Computed values

- AcOBr (P4/nmm, No. 129): r²SCAN+D4 (remark: without LO-TO splitting) top optical phonon 433 cm⁻¹
- Sc2SnSe4 (Pnma): r²SCAN+rVV10 (remark: without LO-TO splitting) top optical phonon 292 cm⁻¹
- LaSbO2Se (I4mm, No. 107): r2SCAN meta-GGA (remark: without LO-TO splitting) top optical phonon 426 cm⁻¹
- BaZnB2O5 (C2, No. 5): r²SCAN+rVV10 (remark: without LO-TO splitting) top optical phonon 1351 cm⁻¹
- HeAs2Se3 (Pmn21, No. 31): r²SCAN+rVV10 (remark: without LO-TO splitting) top optical phonon 286 cm⁻¹
- RbInO2 (R-3m, No. 166): r2SCAN meta-GGA (remark: without LO-TO splitting) top optical phonon 479 cm⁻¹
- stillwellite-type PbBPO5: r2SCAN meta-GGA (remark: without LO-TO splitting) top optical phonon 1172 cm⁻¹
- Lu2MoO6 (C2/c, No. 15): r2SCAN meta-GGA (remark: without LO-TO splitting) top optical phonon 879 cm⁻¹